formula & space group & system & method & remark & result \\
\hline
adsorbed Mo(OH)Cl4 + adsorbed H → adsorbed MoCl4 + adsorbed H2O on Si-terminated tetragonal MoSi2(112) & - & - & harmonic transition-state theory on rev-vdW-DF2 & this method missed its lab check on barriers; the surface itself rearranges; the saddle is only one stage's, and another may be higher; DFT didn't follow the whole path & log10 of the forward rate constant in site⁻¹ s⁻¹ at 200 °C and unit coverages -3.5; log10 of the forward rate constant in site⁻¹ s⁻¹ at 300 °C and unit coverages -0.6; log10 of the forward rate constant in site⁻¹ s⁻¹ at 400 °C and unit coverages 1.5; log10 of the reverse reaction rate per site in s⁻¹ at unit coverages and 300 °C 8.6 \\
Al1 Au2 Ti1 & Fm-3m & - & RPBE & the lattice has imaginary phonons at 295 K in one or more functionals & a 6.5081 Å \\
single W-for-Ta substitution 0.8 Å under the terminating Si plane of TaSi2(10-12) & - & - & rev-vdW-DF2 & this method missed its lab check on pure metals & substitution energy of W for Ta relative to bulk W and bulk Ta 0.41 eV; segregation energy relative to the equivalent site 4.2 Å below the surface (negative if this site is favored) -0.20 eV \\
reaction cyclo[CH2CHCHCHCHCH]* → C6H6* + H* on Al-terminated γ-TiAl(110) & - & - & rev-vdW-DF2 & not checked against measurements & ΔEr (each adsorbed species calculated separately) -0.85 eV \\
Ru(0001)-(2×2) with 0.25 ML of O in hcp sites & - & surface Ru atom (bonded to 9 Ru, and to Si of the adsorbate; 1.2 Å below the adsorbate-free surface's top heavy atom) beside reacted SiCl4 (split into Cl2Si (on O and Ru) and 2 × Cl (on Ru)), adsorbed at a surface density of 0.99 × 10¹⁴ per cm² & PBEsol ΔSCF on r2SCAN+rVV10 geometries & its lab check passed, but had no case like this; other products may be lower & Ru 3d5/2 XPS peak position on a Fermi-referenced binding-energy scale calibrated with one measured line 279.69 eV; Ru 3d5/2 relative binding energy (substrate line set to zero) -0.31 eV \\
Ir & Fm-3m & interstitial He, most stable site, He taken from He gas & RPBE on rescaled r2SCAN geometries & not checked against measurements & E_sol (no ZPE) 6.62 eV; ZPE-corrected solution energy (ZPE from r2SCAN) 6.73 eV \\
pristine α-Al2O3(0001) & - & surface Al atom (bonded to 5 O; 1.6 Å below the adsorbate-free surface's top heavy atom) beside reacted MoF6 (split into F4Mo (on Al and O) and 2 × F (on Al)), adsorbed at a surface density of 0.73 × 10¹⁴ per cm² & PBEsol ΔSCF on r2SCAN+rVV10 geometries & its lab check passed, but had no case like this; other products may be lower & Al 2p3/2 relative binding energy (substrate line set to zero) 0.75 eV \\
ordered PbZr0.5Ti0.5O3 & R3m & vanadium atom occupying a Zr lattice site & HSE06 & less sure for a partly filled d or f shell; a charge may not be stable; the host's gap is unsure; this method missed its lab check & (-1/-2) double acceptor level above the valence band 2.99 eV; (-1/-2) double acceptor level below the conduction band 0.94 eV \\
Rh(EtCp)(chd) adsorbed on Rh(211) & - & chd: 1,3-cyclohexadiene & rev-vdW-DF2 & this method missed its lab check on binding energies & Gibbs adsorption energy within the harmonic approximation at 200 °C and 10 Pa -2.29 eV; Gibbs adsorption energy within the harmonic approximation at 300 °C and 10 Pa -1.99 eV; Gibbs adsorption energy within the harmonic approximation at 400 °C and 10 Pa -1.69 eV \\
gas-phase reaction TaF2Cl3 → TaF2Cl2 + Cl & - & - & ωB97M(2)//PBE0-D3(BJ) & - & bond dissociation enthalpy at 298 K 391.2 kJ mol⁻¹ \\
Ga1 In1 O4 Zn1 & P2/m & Al_Ga–O_i complex, Ga and Zn ordered in rows, charge +1, spin 1/2, about Cs symmetry, nucleus: In with 6 O at 2.13 to 2.36 Å, 2.36 Å from the atom with the most spin & DD-PBE0 on HSE06 geometries & the isotropic part lacks core polarization & Fermi contact hyperfine parameter a of ¹¹⁵In -12.4 MHz; ¹¹⁵In dipolar hyperfine coupling T (A∥ = A_iso + 2T) -0.57 MHz \\
HCHO(ads) on Mo(321) & - & - & r2SCAN+rVV10//rev-vdW-DF2 & the same calculation in rev-vdW-DF2 missed its lab check & adsorption energy (negative values indicate binding) -2.84 eV; formation energy w.r.t. CH4(g) + H2O(g) + H2(g) -0.23 eV \\
ZrCl4 adsorbed on bare CoSi2(111), ending in a Si-Co-Si trilayer & - & coverage 0.91 per nm², intact & r2SCAN+rVV10 & not checked against measurements; at best metastable, as a reacted form is lower in r2SCAN+rVV10 & E_ads (negative for stable adsorption) -1.25 eV \\
a-In–Ga–Zn–O with cation ratio In:Ga:Zn = 3:1:2 & - & Zn atom (bonded to 3 O; to 4 O without the defect; 1.48 Å from the defect) at an O vacancy (charge 0; the missing O was bonded to 3 In and 1 Zn; nearest metals Zn at 1.5 Å, In at 2.0 Å, In at 2.4 Å, In at 2.7 Å and In at 3.4 Å) & LAK on r2SCAN geometries & such values missed their lab check; a learned potential made the glass; includes a lasting rearrangement of the glass; the sign means little, as η is near 1 & ⁶⁷Zn C_Q -4.4 MHz \\
orthorhombic antipolar ZrO2 (space group No. 61, Pbca) containing ytterbium on 18.8% of its cation sites and charge-balancing oxygen vacancies on 4.69% of its O sites & - & cell and ions relaxed to zero stress, single Zr26Yb6O61 SQS cell & HSE06 on r2SCAN+rVV10 geometries & not checked against measurements; the polar phase is strongly distorted; a more distorted form of the stress-free antipolar phase is lower; 4f levels left out & HOMO energy relative to the polar Pca2_1 phase, anion-aligned -0.07 eV; conduction-band offset relative to the polar Pca21 phase (anion-aligned) 0.03 eV \\
Ti(CH3)Cl3 on the Si-terminated C49-TiSi2(021) surface (a < c < b) & - & - & optB88-vdW//rev-vdW-DF2 & the same calculation in rev-vdW-DF2 missed its lab check on binding energies & Gibbs adsorption energy within the harmonic approximation at 200 °C and 10 Pa 0.65 eV; Gibbs adsorption energy within the harmonic approximation at 300 °C and 10 Pa 0.89 eV; Gibbs adsorption energy within the harmonic approximation at 400 °C and 10 Pa 1.13 eV \\